[DFT (r2SCAN)] CaPt3P in C2/m, neutral Pt vacancy (9-fold site), 30-atom cell: D(E) averaged from about 0.4 eV below to about 0.4 eV above EF = 0.359 states/eV per atom
[SevenNet-l3i5 (machine-learned potential)] SnSSe, neutral Sn vacancy (next to 4 S and 2 Se) in a sheet, pure-element reservoirs, 24-atom supercell: defect formation enthalpy ΔHf = 2.94 eV
[optB86b-vdW] monoclinic In₇As₃Sb₄ in C2/m, #12, Hg on the In site (next to 1 As and 5 Sb), 1 of 21 replaced (remark: doubtful: it includes the strain energy of another functional's geometry): energy of substitution = 0.37 eV
[DFT (r2SCAN)] tetragonal Al₉Mo₃Ti₄ in P4/mmm, #123, W on the Ti site (site 2 of 3), 1 of 8 replaced: energy of substitution = 1.13 eV
[DFT (r2SCAN)] β-Mg₂Si, Ga on the Mg site, 1 of 16 replaced: cell length a = 6.310 Å, average distance from the dopant site to its 4 nearest neighbors = 2.689 Å, atomic volume change ΔΩ/Ω0 = -0.878 %
[MS-PBEl] orthorhombic AgAu₅ in Amm2, #38 (remark: doubtful): D(E) averaged from about 0.4 eV below to about 0.4 eV above EF = 0.310 states/eV per atom
[DFT (r2SCAN)] (100)-oriented tetragonal Mn₂YGeSi surface in I4mm, #107, t_film = 3.9 Å: net magnetization = 1.39 μB/atom
[r2SCAN+D3(BJ)-ATM] Sr3ScIn12 in P4/mmm, neutral Sr vacancy (site 2 of 2), 32-atom cell: D(E) averaged from about 0.4 eV below to about 0.4 eV above EF = 0.484 states/eV per atom
[HISS] Y2Ir2O7 in Fd-3m: D(E) averaged from about 0.4 eV below to about 0.4 eV above EF = 0.196 states/eV per atom
[DFT (r2SCAN)] hexagonal Hf₄C₂AsS in P-6m2, #187, Bi on the As site, 1 of 4 replaced: D(E) averaged from about 0.4 eV below to about 0.4 eV above EF = 0.303 states/eV per atom
[DFT-PBEsol] triclinic Ag₈InTe₆ in P1, #1, dopants far apart (remark: doubtful: the cells may differ in a second way, such as a distortion that only some of them made, so their differences needn't come from the stated change): pair interaction energy (negative = attractive) = -0.006 eV
[DFT-PBEsol] tetragonal Zn₂SeTe in I-42d, #122: cell volume per atom = 25.0 A^3/atom